gaseous GaHF, name: fluorohydridogallium by ωB97M-V//ωB97X-D3(BJ) -> Ga(4p) character of the attached electron's orbital at the anion's equilibrium geometry 40 %, Ga(4s) character of the attached electron's orbital at the anion's equilibrium geometry 28 %, H(1s) character of the attached electron's orbital at the anion's equilibrium geometry 22 %, F(2p) character of the attached electron's orbital at the anion's equilibrium geometry 6 %, root-mean-square orbital radius r_rms of the excess electron (relaxed anion) 2.0 Å
the gas-phase protolysis TaCl5 + N2H4 → Ta(NH2NH)Cl4 + HCl by r2SCAN-D4//ωB97X-D3(BJ) (remark: the same calculation in ωB97M-V missed its lab check on transition metals' reaction enthalpies) -> enthalpy change of the reaction at 298 K -20.7 kJ/mol
clean rutile TiO₂(110) surface, Cl atom (bonded to Ti of the surface) of the adsorbed product of the step MoO2Cl2 → MoO2Cl* + Cl*, adsorbed at an areal density of 0.87/nm² by r2SCAN on r2SCAN+rVV10 geometries (remark: the product may have lower forms) -> Bader effective charge of chlorine in the ground state -0.50 e, Bader charge on core-ionised Cl, counting the hole's positive charge 0.11 e, number of electrons gained by the adsorbate on core-hole formation from Bader analysis, which overestimates the charge transfer 0.32
dried amorphous SiO2, with strained, exposed Si and 1.4 free OH per nm², reaction PH2(tBu) → C4H10P* + H* (by P-H scission, with the H going to the surface's O, opening one of the surface's Si-O bonds; PH2(tBu) = (tert-butyl)phosphine), 1.45 nm² cell, gas at 10 Pa by transition-state theory on ωB97M-V//r2SCAN+rVV10 (remark: r2SCAN+rVV10 missed its lab check on sticking probabilities; one patch of a glass that a learned potential made; the product can fall back, so it assumes a further step that takes 1 s; the slab has a lower form) -> log10 of the site-normalized net reaction rate in s⁻¹ at 150 °C, with competing channels neglected 0.0, log10 of the site-normalized net reaction rate in s⁻¹ at 250 °C, with competing channels neglected -1.8, log10 of the site-normalized net reaction rate in s⁻¹ at 350 °C, with competing channels neglected -3.6, log10 of the site-normalized net reaction rate in s⁻¹ at 450 °C, with competing channels neglected -4.9
the aqueous cleavage of the Si-Si bond of Si(OH)2F-SiH3 (a cluster model of silicon) by water, 3 further explicit waters, in pure water, associative path by ωB97M-V/C-PCM//B3LYP-D4 (remark: this method missed its lab check; the change with temperature is unreliable) -> common logarithm of the transition-state theory (TST) rate per bond per second in pure water at 80 °C -2.4, common logarithm of the transition-state theory (TST) rate per bond per second in pure water at 160 °C -1.1
the gas-phase ion-pair formation e⁻ + MoCl5(NH2) → MoCl5⁻ + NH2⁺ + e⁻ by B2GP-PLYP-D3(BJ)//ωB97X-D3(BJ) (remark: not checked against measurements) -> 0 K thermochemical threshold energy 8.84 eV
interstitial N in the Σ5 (310)[001] symmetric tilt GB of the L1_2 phase Al₃Sc, solute coverage of one atom per 1.06 nm² by r2SCAN meta-GGA (remark: not checked against measurements) -> ΔW_sep per solute atom (Rice-Wang), as-cleaved solute site, negative for embrittlement 0.18 eV, change in work of separation per unit area (solute left in its as-cleaved position) 0.03 J m-2, segregation energy to the free surface from an interstitial site in bulk Al₃Sc, solute left where cleavage leaves it (negative if bound) -1.00 eV
a-In-Ga-O (cation ratio In:Ga = 3:1), O atom (bonded to 3 In and 1 Ga at 1.85 to 2.62 Å), melt-quench model no. 3, without defects by r2SCAN meta-GGA (remark: such values missed their lab check; a learned potential made the glass) -> ¹⁷O quadrupolar coupling constant C_Q 4.86 MHz, asymmetry η_Q of the quadrupole coupling tensor 0.57
interstitial N at the coincidence interface of Al3Sc(111) with Ru(0001), most stable interstitial site, one solute atom per 0.87 nm², matched at 3:13 surface cells, rotated by 16.1°, Ru strained by 2.7% and 2.7% by r2SCAN meta-GGA (remark: not checked against measurements; an idealized interface, with no sites tried inside the Ru) -> segregation energy referenced to an interstitial site in bulk Al₃Sc (negative values favor segregation) -0.69 eV
gas-phase EI fragmentation pathway CClI + e⁻ → CI + Cl⁺ + 2e⁻ by CCSD(T)//ωB97X-D3(BJ) -> 0 K thermochemical threshold energy 16.23 eV
amorphous In-Ga-Zn-O (In:Ga:Zn = 5:1:6), O atom (bonded to 1 In, 1 Ga and 1 Zn; 2.83 Å from the defect) at an O vacancy holding one H (charge +1; as H on metal; the missing O was bonded to 1 In, 1 Ga and 2 Zn; nearest metals Zn at 1.9 Å, In at 2.0 Å, Ga at 2.9 Å, Zn at 3.5 Å and Zn at 3.6 Å) by HSE06 on r2SCAN geometries (remark: such values missed their lab check; a learned potential made the glass; includes a lasting rearrangement of the glass) -> ¹⁷O quadrupolar coupling constant C_Q 3.43 MHz
OH-terminated amorphous Al₂O₃ (7.2 OH nm⁻²), reaction [C4H9O3P]H* + MoO2Cl2 → [C4H9O3P]MoO2Cl* + HCl at a full inhibitor layer of butylphosphonic acid (bound by BuPO3H2 + OH* → PC4H10O3* + H2O; 5.4 per nm²), less one molecule per cell,, at a gas pressure of 10 Pa, in a 1.11 nm² simulation cell by transition-state theory on ωB97M-V//r2SCAN+rVV10 (remark: not checked against measurements; no saddle was found; one patch of a glass that a learned potential made; the products lie above the transition state; the reference layer relaxed to a lower form; the slab has a lower form; with estimated vibrations) -> log10 of the site-normalized net reaction rate in s⁻¹ at 250 °C, with competing channels neglected 3.1, log10 of the site-normalized net reaction rate in s⁻¹ at 400 °C, with competing channels neglected 2.3, log10 of the site-normalized net reaction rate in s⁻¹ at 550 °C, with competing channels neglected 1.7
zinc-blende GaAs, O_{As}-V_{Ga} complex, charge -2, atom: O with 3 Ga at 2.00 Å, part of the defect by PBEsol ΔSCF on r2SCAN geometries (remark: such values missed their lab check; one k-point can split like atoms by about 0.3 eV; less sure, as charge may have moved towards the hole) -> O 1s binding energy minus that of oxygen substituting for arsenic in charge state +1 -0.60 eV
Mo(110) (clean surface), reaction SiH3(NiPr2) → SiH3* + NiPr2* (SiH3(NiPr2) = (diisopropylamino)silane) at a full inhibitor layer of aniline (bound by aniline → C6H6N* + ½ H2; 2.6 per nm²), at a gas pressure of 10 Pa, in a 1.54 nm² simulation cell by transition-state theory on rev-vdW-DF2//r2SCAN+rVV10 (remark: not checked against measurements; from a constrained structure, not a true saddle; the inhibitors move aside, over an unknown barrier; with estimated vibrations) -> base-10 logarithm of the unimolecular rate constant from the adsorbed state in s⁻¹ at 250 °C -33.1
amorphous InGaZnO4, Ga atom (bonded to 4 O; 2.47 Å from the defect) at interstitial H (charge -1; as a hydroxyl; nearest metals Ga at 2.5 Å, Ga at 2.5 Å, Zn at 2.6 Å, Zn at 3.0 Å and In at 3.3 Å) by r2SCAN meta-GGA (remark: such values missed their lab check; a learned potential made the glass; it may ionize in a larger cell; metals trap two of the electrons, and in HSE06 such forms are almost never as stable as charge +1; includes a lasting rearrangement of the glass; the sign means little, as η is near 1) -> gallium-71 quadrupolar coupling C_Q -26.3 MHz, asymmetry η_Q of the quadrupole coupling tensor 0.90
hydrogenated amorphous silicon carbonitride (a-SiCN:H, 21 at.% H, Si₄₆N₃₂C₂₆H₂₈ cell), reaction Si-H + HF → Si-F + H2 of one molecule with one Si-H bond, avg. over 3 typical bond sites by PBE0-D3(BJ) on r2SCAN+rVV10 geometries (remark: barely checked against measurements; the glass is a bond-switching model; this glass's gap and easiest reactions may be those of defects; probably about 0.2 eV too low, to judge by coupled cluster on molecules) -> saddle-point energy (isolated molecule + pristine glass taken as zero) 1.23 eV, activation energy relative to the molecule's lowest-energy state next to the bond 1.86 eV
Cu adatom at a close-packed step on Cu(100) with Ta at alternate step-edge sites by transition-state theory on RPBE with PBEsol's prefactor (remark: the same calculation in r2SCAN+rVV10 missed its lab check on barriers; the added element's arrangement is assumed; the prefactor is assumed, and may be tenfold off) -> Γ_ex per path for step descent at 25 °C 1.4e+10 s⁻¹, Γ_ex per path for step descent at 100 °C 4.2e+10 s⁻¹, Γ_ex per path for step descent at 250 °C 1.5e+11 s⁻¹
Al_2 on tetragonal W₂N (β-Mo₂N type), clean (001) surface, lowest-energy structure found, unreacted with the surface by DFT (PBEsol) (remark: the same calculation in r2SCAN+rVV10 missed its lab check; the surface is metastable, as it has a lower form) -> island binding energy per atom with respect to well-separated adatoms (> 0 if bound) -0.12 eV, detachment energy of one atom to an isolated adatom -0.25 eV, ΔE per atom relative to bulk metal -0.57 eV, binding energy per atom relative to free atoms (positive = bound) 4.38 eV
vacuum-separated HfO₂ (010) slab containing 4 cation planes and constructed from the non-centrosymmetric orthorhombic structure (space group Pca2_1), polar axis [001], F-substituted surfaces, 2 O per 26 Å² on each face exchanged for 2 F apiece by r2SCAN+rVV10 (remark: not checked against measurements; it may have no barrier to the lower form; only metastable) -> average cation Bader charge in cation layer 1 (counted from the surface with the higher vacuum level) 2.71 e, average cation Bader charge in cation layer 2 (counted from the surface with the higher vacuum level) 2.66 e, average cation Bader charge in cation layer 3 (counted from the surface with the higher vacuum level) 2.67 e, average cation Bader charge in cation layer 4 (counted from the surface with the higher vacuum level) 2.75 e
near-interface regular Ga–O bond, a-HfO₂ on a-InGa₃Zn₂O₈, 1.6 Å into the amorphous InGa3Zn2O8 from interface 2, total charge 0, reaction: Ga-O + H2O → Ga-OH + H-O by r2SCAN+rVV10 (remark: one path at one site in one model; not checked against measurements) -> E_IS − E(site⁰) − E(H₂O, gas) -0.72 eV, transition-state energy relative to the isolated neutral site and gas-phase H₂O 1.56 eV, formation energy of the final state from the neutral site and gas-phase H₂O -0.58 eV
dissociation of adsorbed CHCCHCC to adsorbed CCCHCC and H on Sc/Si-terminated ScSi(010) (unit cell with c < a < b) by RPBE//rev-vdW-DF2 (remark: not checked against measurements) -> reaction energy for separately adsorbed reactants and products 0.04 eV
In₃AlAs₄ (P-43m, No. 215), point defect Fe_{In}, chemically ordered alloy, elemental reservoirs (Δμ_i = 0 for all species) by HSE06 hybrid DFT (remark: a hybrid suits this metal reservoir poorly; not checked against measurements) -> E_form (E_F at midgap) 0.95 eV, most stable charge state with the Fermi level at midgap -1 e, charge-state 0 formation energy (E_F at the VB maximum) 1.05 eV, charge-state -1 formation energy (E_F at the VB maximum) 1.47 eV
reaction Si(CH3)2(N(C(CH3)(NCH3))(CH3))* → Si(CH3)(N(C(CH3)(NCH3))(CH3))* + CH3* on Ir(111) by harmonic transition-state theory on r2SCAN+rVV10//rev-vdW-DF2 (remark: the same calculation in rev-vdW-DF2 missed its lab check on barriers; only an estimate, as no saddle converged) -> log₁₀ of the forward rate constant k_f (s⁻¹) at 200 °C 8.6, log₁₀ of the forward rate constant k_f (s⁻¹) at 300 °C 9.3, log₁₀ of the forward rate constant k_f (s⁻¹) at 400 °C 9.7, lg(k_rev/s⁻¹) at 300 °C, site-normalised, unit coverages 3.3
4H-SiC, point defect Siᵢ, 4H structure, net charge +4 by r2SCAN meta-GGA (remark: such values missed their lab check; the frozen core may make Si's shifts 10 to 20% too large) -> defect-induced change in the 2p binding energy of one silicon atom 0.0 Å from the center of the defect (initial-state model, relative to the perfect crystal) 3.66 eV, initial-state Si 2p core-level binding-energy shift relative to the perfect crystal, averaged over 6 atoms 2.4 Å from the defect center 2.37 eV
amorphous In-Ga-Zn oxide (In:Ga:Zn = 1:3:6), O atom (bonded to 1 In, 1 Ga and 2 Zn; 2.82 Å from the defect) at an O vacancy holding two H (charge 0; as two H on metals; the missing O was bonded to 1 In, 1 Ga and 2 Zn; nearest metals Ga at 1.8 Å, Zn at 1.8 Å, Zn at 2.5 Å, In at 2.9 Å and Zn at 3.5 Å) by HSE06 on r2SCAN geometries (remark: such values missed their lab check; a learned potential made the glass; includes a lasting rearrangement of the glass) -> ¹⁷O quadrupolar coupling constant C_Q 2.77 MHz
orthorhombic CuS (Cmcm), r2SCAN structure, axes a < b < c by HSE06 hybrid DFT -> ρ₀λ product along a (constant mean free path approximation) 15.5 ×10⁻¹⁶ Ω m², resistivity–mean free path product for transport along b, constant-λ approximation 15.7 ×10⁻¹⁶ Ω m², ρλ along the c axis at constant λ 125 ×10⁻¹⁶ Ω m², ρλ (constant λ, from direction-averaged σ) 22.0 ×10⁻¹⁶ Ω m²
interstitial F at the coincidence interface of Al3Sc(111) with N-terminated TiN(111), one solute atom per 0.87 nm², matched at 1:4 surface cells, rotated by 0°, TiN strained by -3.4% and -3.4% by DFT (PBEsol) (remark: not checked against measurements; an idealized interface, with no sites tried inside the TiN) -> segregation energy of the most favorable segregation site, with respect to an interstitial site in bulk Al₃Sc (negative for binding) -1.02 eV
single gas-phase pair of neutral Mn and Ir atoms, lowest potential curve found, separated-atom asymptote set to zero by scalar-relativistic Hartree-Fock (remark: not checked against measurements; lacks spin-orbit coupling, which matters here) -> E_int at R = 1 Å 143.9 eV, E_int at R = 1.1 Å 89.27 eV, E_int at R = 1.2 Å 56.28 eV, E_int at R = 1.3 Å 36.52 eV, E_int at R = 1.4 Å 24.94 eV, E_int at R = 1.5 Å 17.27 eV
the gas-phase dissociative electron attachment e⁻ + MoO2(OMe)2 → MoO(OMe)2 + O⁻ by B2GP-PLYP-D3(BJ)//ωB97X-D3(BJ) (remark: not checked against measurements; a ground state's spin is unsure) -> 0 K thermochemical threshold energy 5.43 eV
protolytic elimination of HF from InF₃ + HCOOH to form In(HCOO)F₂ in the gas phase by ωB97X-D3(BJ) -> length of the new indium–oxygen bond in the first reaction product 2.17 Å, Mayer's bond order for the new indium-oxygen bond in the first-listed product 1.00, Hirshfeld charge of In in the first product 0.89 e, new H–F bond length in the second product 0.93 Å, Mayer bond index for the H-F bond formed in the second product 0.97
reaction SiF₂Cl₂(g) + e⁻ → SiFCl₂(g) + F⁻(g) by PBE0-D3(BJ)//ωB97X-D3(BJ) (remark: not checked against measurements) -> 0 K thermochemical threshold energy 3.26 eV
amorphous In-Ga-Zn-O (In:Ga:Zn = 2:1:1), O atom (bonded to 1 In, 1 Ga and 1 Zn; 3.05 Å from the defect) at interstitial H (charge -1; as H on metal; nearest metals Zn at 1.5 Å, Ga at 2.1 Å, In at 2.6 Å, In at 3.2 Å and Ga at 3.5 Å) by r2SCAN meta-GGA (remark: not checked against measurements; a learned potential made the glass; usually not the lowest form at this charge; without the cell's charged background, about 0.2 eV higher per unit of positive charge; with the core hole its sign may differ) -> initial-state O 1s core-level binding energy shift relative to the O average in the defect-free film -0.20 eV, change in the atom's initial-state O 1s binding energy on introducing the defect -0.03 eV